HSE06 on r²SCAN geometries run on amorphous InGaZnO4 (cooled at 270 K/ps), Ga atom (bonded to 4 O; 3.70 Å from the defect) at an O vacancy (charge +2; the missing O was bonded to 1 Ga and 2 Zn; nearest metals Ga at 2.0 Å, Ga at 3.0 Å, Zn at 3.0 Å, Zn at 3.0 Å and Ga at 3.1 Å) (remark: such values missed their lab check; a learned potential made the glass; includes a lasting rearrangement of the glass) finished: quadrupole coupling C_Q of ⁷¹Ga = -22.6 MHz